{"compound": "amorphous Na₂Si₂O₅ network", "system": "reaction Na-O + NH3 → Na-NH2 + H-O of one molecule with one Na-O bond, attack at Na in 5-fold O coordination, breaking a typical 2.24 Å bond to O, which has 1 Si and 3 Na nearest neighbors and bond angles of 86°, 116° and 120° with that bond", "method": "rev-vdW-DF2 on r2SCAN+rVV10 geometries", "remark": "not checked against measurements; a learned potential made the glass; other bonds change too; the search is unsure in glasses with a metal; includes a lasting rearrangement of the glass", "initial-state energy (molecule next to the bond) referenced to the free gas and the bare glass [eV]": 0.34}
{"compound": "amorphous indium zinc oxide with an atomic In:Zn ratio of 5:1", "system": "In atom (bonded to 6 O; 3.68 Å from the defect) at interstitial H (charge -1; as H on metal; nearest metals Zn at 1.7 Å, In at 2.0 Å, Zn at 2.5 Å, Zn at 3.2 Å and In at 3.3 Å)", "method": "r²SCAN", "remark": "not checked against measurements; a learned potential made the glass; usually not the lowest form at this charge; without the cell's charged background, about 0.2 eV higher per unit of positive charge; with the core hole its sign may differ", "initial-state indium 1s core-electron binding energy minus its mean value in the film without defects [eV]": -0.06, "initial-state indium 1s core-electron binding energy minus that of the same atom without the defect [eV]": -0.06}
{"compound": "(Ca, Zr)-codoped Al₀.₇₅Sc₀.₂₅N in the rocksalt structure (8.33% and 8.33% of cation sites, respectively)", "system": "fully relaxed, single Al₂₈Sc₁₂Zr₄Ca₄N₄₈ SQS", "method": "r2SCAN+rVV10", "cell volume divided by the number of cation sites [Å³]": 19.95}
{"compound": "aqueous complex formation ([Zr(OH)₂(H₂O)₆]^2+ + C₂H₅NO₂ = [Zr(C₂H₄NO₂)(OH)(H₂O)₄]^2+ + 3 H₂O)", "system": "ligand, in any protonation state: acetohydroxamate", "method": "ωB97M-V/SMD//B3LYP-D4 with 12 explicit outer waters", "remark": "not checked against measurements, and ωB97M-V/SMD's mean absolute error on binding constants is 2.5 log units", "common logarithm of the reaction equilibrium constant at 25 °C": 6.5, "standard Gibbs free energy of reaction at 25 °C [kJ mol⁻¹]": -37.0}